DFT results

When Ag2 Y1 Zn2 [I4/mmm] (+2.4% biaxial (110) strain at constant perpendicular cell length) is calculated with HSE06 hybrid DFT (remark: without LO-TO splitting), the highest optical phonon frequency at Γ is 201 cm-1. We ran HSE06 hybrid DFT on Ir7 Pd1 Si4 [I-42m] (remark: without LO-TO splitting) and found that its highest optical phonon frequency at Γ is 418 cm-1. When ordered Mg₀.₂₅Cd₀.₇₅Te [Pmm2] is calculated with PET-OMat-S (machine-learned potential) (remark: without LO-TO splitting), the highest optical phonon frequency at Γ is 242 cm-1. We ran DFT (PBEsol) on Mn1 Nb10 Re1 [I4/mmm] (remark: without LO-TO splitting) and found that its highest optical phonon frequency at Γ is 252 cm-1. When Ag1 Cu4 Ti1 [F-43m] is calculated with HSE06 hybrid DFT (remark: without LO-TO splitting), the highest optical phonon frequency at Γ is 341 cm-1. When LaZrZn2Sb2 [P-3m1] is calculated with HSE06 hybrid DFT (remark: without LO-TO splitting), the highest optical phonon frequency at Γ is 207 cm-1. We ran DFT (PBEsol) on Ca1 Ge1 Ir2 Si1 [I4mm] (biaxial ε_∥ = +2%, (100) plane) (remark: without LO-TO splitting) and found that its highest optical phonon frequency at Γ is 389 cm-1. We ran r2SCAN meta-GGA on Be1 Cd1 S1 Se1 [Pmm2] (remark: without LO-TO splitting) and found that its highest optical phonon frequency at Γ is 509 cm-1. When Sn2HfGeN4 [Cm] (+3% uniaxial strain along [010]) is calculated with r²SCAN+D3(BJ)-ATM (remark: without LO-TO splitting), the highest optical phonon frequency at Γ is 769 cm-1. We ran MACE-MPA-0+D3(BJ) (machine-learned potential) on Cu2 Na2 S1 Se1 [Amm2] (remark: without LO-TO splitting) and found that its highest optical phonon frequency at Γ is 422 cm-1. We ran DFT (PBEsol) on Al1 Cu1 Ir1 Pd1 [F-43m] (uniaxial strain ∥ [110]: +1%, transverse dimensions constant) (remark: without LO-TO splitting) and found that its highest optical phonon frequency at Γ is 300 cm-1. When Mg1 N1 Y3 [Pm-3m] is calculated with r2SCAN meta-GGA (remark: without LO-TO splitting), the highest optical phonon frequency at Γ is 328 cm-1. We ran r2SCAN meta-GGA on BaSr3Ni4Si4 [I4mm] (remark: without LO-TO splitting) and found that its highest optical phonon frequency at Γ is 359 cm-1. When Mg1 Sr1 Zn1 [P4/nmm] is calculated with PET-OMat-S (machine-learned potential) (remark: without LO-TO splitting), the highest optical phonon frequency at Γ is 215 cm-1. We ran HSE06 hybrid DFT on Pb5 Pt6 Sn1 [R32] (remark: without LO-TO splitting) and found that its highest optical phonon frequency at Γ is 174 cm-1. We ran MACE-MPA-0+D3(BJ) (machine-learned potential) on Ca3 La1 O9 Y3 [R3] (remark: without LO-TO splitting) and found that its highest optical phonon frequency at Γ is 599 cm-1.